First-principles data

| Formula | Space group | System | Method | Remark | Result |
|---|---|---|---|---|---|
| cadmium germanium nitride | #33 | - | PBEsol | - | enthalpy of formation -0.07 eV per atom |
| (0001) Ca2IrZn6 surface | #164 | 17.9 Å film | r2SCAN | - | work function Φ 4.09 eV |
| TiNbSi | P-62m | - | PET-MAD-S 1.6 (machine-learned potential) | - | average volume per atom 15.9 Å^3/atom |
| KNa2NiO2 | #139 | neutral K vacancy defect, 30-atom cell, from the pure elements | r2SCAN | doubtful: the cells may be in different spin or electronic states, so their differences needn't come from the stated change | ΔEf -0.05 eV |
| Ti10CuSb5 | #5 | neutral Ti vacancy defect (15-fold site), 32-atom cell, from the pure elements | MACE-MPA-0 (machine-learned potential) | - | ΔEf 1.52 eV |
| (10-10) YTaN2 surface | #166 | 5.6 Å film | BLYP | doubtful: it includes the strain energy of another functional's geometry | surface formation energy 1.72 J/m2 |
| ScZr7 | Immm | - | PBEsol | - | density of states within about 0.2 eV of the Fermi energy 0.796 states/eV per atom; G_Hill 43.00 GPa; E_VRH 111.1 GPa; Poisson's ratio νH in the Hill approximation 0.292; longitudinal wave velocity of the polycrystalline aggregate 4.818 km/s; polycrystalline shear wave velocity 2.611 km/s |
| Ba4NiSbO8 | #10 | - | r2SCAN | - | maximum atom-resolved spin moment 1.010 Bohr magnetons |
| (010) dihafnium nitride surface | #58 | 13.6 Å film | optB88-vdW | - | density of states within about 0.2 eV of the Fermi energy 0.660 states/eV per atom |
| Fe2SnF6 | #12 | - | PBEsol | - | maximum atom-resolved spin moment 3.523 Bohr magnetons |
| CaSn4O9 | #5 | - | HSE06 | - | enthalpy of formation -1.78 eV per atom |
| LiPtSn | #216 | - | SevenNet-l3i5 (machine-learned potential) | - | G_Hill 14.49 GPa; E_VRH 41.07 GPa; single-crystal elastic constant C11 98.37 GPa; single-crystal elastic constant C12 75.36 GPa; single-crystal elastic constant C44 16.90 GPa; Poisson's ratio νH in the Hill approximation 0.418 |